DFT results

Within r2SCAN+D3(BJ), C17H22B10 (P-1) (at 2 GPa) (remark: doubtful) is found to have an electron band mass of 3.46 m_e.
PbNiC2O6 (R-3m) was studied in DFT-r2SCAN (remark: doubtful), where its electron band mass equals 1.80 m_e.
Within r2SCAN+D3(BJ), elemental nitrogen (P63/mmc) (under biaxial strain of -2% in the (0001) plane) is found to have an electron band mass of 1.57 m_e.
Within DFT-PBEsol, AlBN2 (R3m) is found to have an electron band mass of 0.42 m_e.
Within DFT-r2SCAN, Li2InBiBr6 (R-3) (remark: doubtful) is found to have an electron band mass of 0.62 m_e.
Within DFT-r2SCAN, cubic Hf3N4 (I-43d) is found to have an electron band mass of 0.39 m_e.
Li2AgF3 (P-3m1) was studied in DFT-r2SCAN, where its electron band mass equals 1.18 m_e.
Within DFT-HSE06, ordered Sc0.2Al0.8N (Immm) is found to have an electron band mass of 0.50 m_e.
CdZn5Se2Te4 (P3m1) was studied in MVS, where its electron band mass equals 0.23 m_e.
As2SSe2 (R-3m) was studied in rev-vdW-DF2, where its electron band mass equals 0.11 m_e.
Ca2PbI6 (P-31m) was studied in r2SCAN+D3(BJ), where its electron band mass equals 0.91 m_e.
Within DFT-HSE06, C13H11Br2N2Sb (Cm) (biaxially strained by +1.6% in the (001) plane, cell otherwise fixed) is found to have an electron band mass of 3.32 m_e.